When melt-quenched amorphous Si0.72Al0.28O0.99N0.58 is calculated with r²SCAN+rVV10 (remark: a learned potential made the glass), the harmonic heat capacity at 100 K is 0.214 J/(g K), the harmonic heat capacity at 150 K is 0.372 J/(g K), the harmonic heat capacity at 200 K is 0.511 J/(g K), the harmonic heat capacity at 250 K is 0.629 J/(g K), the harmonic heat capacity at 300 K is 0.729 J/(g K) and the harmonic heat capacity at 400 K is 0.877 J/(g K).